nine-layer rhombohedral barium ruthenate, N atom occupying an O lattice site (NO) (site 1 of 2), 1 in 18 / r2SCAN meta-GGA / density of states within about 0.4 eV of the Fermi level: 0.493 states/eV per atom
In3AgAu6 (space group No. 11) / HSE06 hybrid DFT / density of states within about 0.4 eV of the Fermi level: 0.267 states/eV per atom
Hf4Nb2TiC7 (space group Imm2), neutral C vacancy (site 6 of 7), 28-atom cell / DFT (PBEsol) / density of states within about 0.4 eV of the Fermi level: 0.243 states/eV per atom
Au2MgCaBa (space group No. 119), Zn atom occupying a Mg lattice site (ZnMg), 1 in 5 / vdW-DF2 / density of states within about 0.4 eV of the Fermi level: 0.617 states/eV per atom
AgPd2Sr5 (space group No. 69), neutral Sr self-interstitial (Sr(i)), 32-atom cell / r2SCAN+SOC / density of states within about 0.4 eV of the Fermi level: 0.609 states/eV per atom
Ta6GeSe11 (space group P-62m), close pair / r2SCAN+D3(BJ)-ATM+SOC / density of states within about 0.4 eV of the Fermi level: 0.592 states/eV per atom
Co7Ag5Cu2 (space group P3m1) / HISS / density of states within about 0.4 eV of the Fermi level: 0.241 states/eV per atom / spin polarisation near the Fermi level: -8.24 % / largest spin moment on one atom: 2.348 μB
Al7Ag2La3 (space group No. 166), Cu atom occupying an Ag lattice site (CuAg), 1 in 8 / DFT (PBEsol) / density of states within about 0.4 eV of the Fermi level: 0.419 states/eV per atom
Ta4Hf3C7 (space group No. 2) / r2SCAN meta-GGA / density of states within about 0.4 eV of the Fermi level: 0.257 states/eV per atom
NbTi4ZrN6 (space group No. 10), neutral N-site vacancy (VN) (site 2 of 4), 24-atom cell / MN15-L / density of states within about 0.4 eV of the Fermi level: 0.409 states/eV per atom
GaCoRuSi (space group No. 216), neutral Ga on the Co site (GaCo), 32-atom cell / mBEEF / density of states within about 0.4 eV of the Fermi level: 0.482 states/eV per atom
V3MoS8 (space group No. 1), N atom occupying a S lattice site (N(S)) (site 5 of 8), 1 in 16 / DFT-LDA / density of states within about 0.4 eV of the Fermi level: 0.524 states/eV per atom / spin polarisation near the Fermi level: -5.23 % / net spin moment of the cell: 2.799 μB / largest spin moment on one atom: 0.916 μB
Mo5W2Nb5 (space group No. 12) / r2SCAN+SOC / density of states within about 0.4 eV of the Fermi level: 0.584 states/eV per atom
Hf4SbAs2P (space group No. 187), In atom occupying a Sb lattice site (InSb), 1 in 4 / HSE06 hybrid DFT / density of states within about 0.4 eV of the Fermi level: 0.304 states/eV per atom
Pd3PtSe8 (space group No. 12), neutral Se on the Pd site (SePd) (site 2 of 2), 36-atom cell / r2SCAN+rVV10 / density of states within about 0.4 eV of the Fermi level: 0.331 states/eV per atom
Al4Ag8Y (space group No. 12), Zn atom occupying an Al lattice site (ZnAl), 1 in 8 / DFT (PBEsol) / density of states within about 0.4 eV of the Fermi level: 0.354 states/eV per atom